Simulation summary

Within r²SCAN, interstitial H complexed with a Hf substitutional on La in A-type lanthanum(III) oxide (charge +2, C1 symmetry, atom: the defect's H, with 1 O, 1 Hf and 2 La as neighbours) is found to have a H...O separation to the closest acceptor toward which the O-H bond is directed of 1.68 Å, a donor–acceptor distance d(O···O) for the closest acceptor faced by O–H of 2.65 Å and a θ(O-H...O) to the closest acceptor in front of the O-H bond of 168 °.